First-principles data

* CHNH* → CH* + NH* on Mo(110): harmonic transition-state theory on rev-vdW-DF2 (remark: this method missed its lab check on barriers) log10 kf(200 °C) in s⁻¹ 6.4, log10 kf(300 °C) in s⁻¹ 7.5, log10 kf(400 °C) in s⁻¹ 8.4, log₁₀(k_−1/s⁻¹), reverse step, per site with θ = 1 for each reacting adsorbate, T = 300 °C -3.0